Computed values

- Ba4InO [I41/a]: DFT-r2SCAN magnetization 0.040 T, spin polarization at the Fermi level 90 %
- Fe1 Ir4 Si3 Y2 [P-4m2, tetragonal]: DFT-r2SCAN V_zz(Y) 3.38 ×10²¹ V/m², asymmetry parameter of the electric field gradient at Y 0.63, V_zz(Fe) 1.48 ×10²¹ V/m², asymmetry parameter of the electric field gradient at Fe 0.00
- CoPd3Te8 [C2/m]: r2SCAN+rVV10 per-atom electron population of the occupied Te(5p) states 4.1, occupied Te 5p band centre relative to E_F -3.47 eV
- Sr5V3O12F [P63/m]: DFT-r2SCAN V_zz(V) -2.13 ×10²¹ V/m², asymmetry parameter of the electric field gradient at V 0.37, abs(C_Q) for V 2.67 MHz, highest NQR transition frequency for V 0.565 MHz, V_zz(F) -1.05 ×10²¹ V/m², asymmetry parameter of the electric field gradient at F 0.00
- Br6 In2 Pb1 [R3, rhombohedral]: r2SCAN+rVV10 in-plane electron effective mass m*_ab 1.2 m_e, electron effective mass along the c axis 0.52 m_e
- Hf2 Zn1 [I4/mmm, tetragonal]: DFT-r2SCAN interband ε_2 at 3 eV 19, interband ε_2 at 5 eV 8.8
- wolframite-type indium orthovanadate [P2/c, monoclinic]: DFT-r2SCAN abs(C_Q) for V 4.58 MHz, highest NQR transition frequency for V 0.945 MHz
- Sc2Ni6B [R-3m]: DFT-r2SCAN Fermi-level DOS projected onto Sc 3d orbitals (per eV per Sc atom) 0.19, Fermi-level DOS projected onto Ni 3d orbitals (per eV per Ni atom) 0.47, Fermi-level DOS projected onto B 2p orbitals (per eV per B atom) 0.48